Task: estimate the r2SCANh result for Cu2(OH)F3 (Pc).
Answer: V/N 10 A^3/atom

Q: What does r²SCAN give for namansilite (NaMnSi$_2$O$_6$) (remark: the magnetic order is undecided)?
A: The largest atom-resolved magnetic moment is 3.28 μ_B, the net magnetization is 0.44 T and the E(lowest non-FM order) − E(FM) is -1 meV per magnetic atom.

Q: What does r²SCAN give for CdSi2Te (P2221)?
A: The bulk modulus B is 53 GPa.

Q: What does r²SCAN give for RbRuOF$_4$ (P4/mmm, No. 123)?
A: The V/N is 17 A^3/atom.

Task: estimate the r2SCAN+rVV10 result for RbNi(SeH)Se (Cmce, No. 64).
Answer: calculated E$_{gap}$ 0.8 eV

Task: estimate the r²SCAN result for GdAu$_2$Si$_2$ (I4/mmm, No. 139).
Answer: largest atom-resolved magnetic moment 7.09 μ_B, net magnetization 0.00 T, absolute value of the spin polarization at E$_F$ 0.0 % and E(lowest non-FM order) − E(FM) -9 meV per magnetic atom

Task: estimate the PBE0 result for Ca2H(BH4)3 (P1).
Answer: E$_g$ (PBE0) 6.19 eV

Task: estimate the r²SCAN result for CoZnAl2 (P42/mnm).
Answer: calculated E$_{gap}$ 0.0 eV

Q: What does r2SCAN+U give for Li$_2$CrO$_4$ (Fd-3m, No. 227)?
A: The mass per unit volume is 3.18 g cm⁻³ and the energy above the lowest-energy combination of other phases is 23 meV/atom.
Experimentally, Li2CrO4 (phenacite structure, R-3) has a density of 2.426 g/cm³.

Task: estimate the HSE06 result for β-Fe2O(PO4) (I41/amd).
Answer: mass per unit volume 4.13 g cm⁻³
Experimentally, Fe2O(PO4) (Pnma) has a density of 4.18 g/cm³ (single crystal, direct density measurement).

Task: estimate the r²SCAN result for NaPrMn$_2$O$_6$ (Cmmm, No. 65).
Answer: V/N 11 A^3/atom

Task: estimate the PBE result for antiperovskite Sc$_3$TlC.
Answer: V/N 19 A^3/atom